Simulation summary

Calculations on cubic U$_3$Ni$_3$Bi$_4$ (space group I-43d) with DFT (PBEsol) yield a net magnetization of 0.60 μB per atom.
With r2SCAN meta-GGA, we obtain for rhombohedral CdPtF$_6$ (space group R-3) a net magnetization of 0.00 μB per atom.
With r2SCAN+D4, we obtain for monoclinic C$_3$H$_3$N$_3$Cl$_4$ (space group C2) a net magnetization of 0.00 μB per atom.
Calculations on orthorhombic CuCrO$_3$ (space group Pnma) with r2SCAN+U yield a net magnetization of 0.20 μB per atom.